Calculated properties

Compound; Symmetry; System; Theory; Volume per atom [Å^3/atom]
orthorhombic LaYGe2; Amm2; -; optPBE-vdW; 25.4
monoclinic CdHgZn2S4; Cm; uniaxial strain ∥ [010]: -0.75%; MACE-MPA-0+D3(BJ) (machine-learned potential); 22.3
tetragonal Ca2Ir2AlSi; P4mm; -; DFT (LDA); 19.6
tetragonal AgHfPd2; P4/mmm; -; HSEsol; 16.4